Simulation summary

Crystal, Symmetry, Case, Theory, Remark, Result
SrZnOsO4, I4mm, -, PBEsol, -, energy of formation -1.41 eV per atom
ScTaO4 (scandium tantalate), "Cmc2_1, orthorhombic", pressure: 6 GPa, PBEsol, doubtful, hole mass (harmonic mean over directions) 2.574 m_e
MoN (molybdenum mononitride), "P6_3/mmc, hexagonal", -2.4% (0001) biaxial strain, r2SCAN, -, "density of states within about 0.2 eV of the Fermi level 0.329 states/eV per atom; energy relative to the unstrained cell 27.79 meV/atom; mean in-plane stress, positive in tension -19.49 GPa"
AlB2-type niobium diboride, "P6/mmm, hexagonal", uniaxial strain ε = +0.5% along [1-100], PBEsol, -, "density of states within about 0.2 eV of the Fermi level 0.331 states/eV per atom; mean Fermi velocity 8.280 10⁵ m/s; energy relative to the unstrained cell 0.420 meV/atom; uniaxial stress, positive in tension 2.700 GPa"
ordered CuMgAs0.25P0.75, "P-43m, cubic", -, PBEsol, doubtful: it includes the strain energy of another functional's geometry, energy of formation -0.35 eV per atom
CsLiNiF6, F-43m, -, PBEsol, -, density 3.518 g/cm³; mean distance to the nearest neighbour 2.053 Å; lattice constant a 8.387 Å; mean distance from the Li site to its 12 nearest neighbours 2.981 Å
Al2B4N5P, P3m1, -, rev-vdW-DF2, -, volume 9.4 Å³ per atom
Rb4Br3Cl, Im-3m, -, MACE-MPA-0 (machine-learned potential), -, longitudinal speed of sound in a polycrystal 2.852 km/s; transverse speed of sound in a polycrystal 1.630 km/s; elastic Debye temperature 163.8 K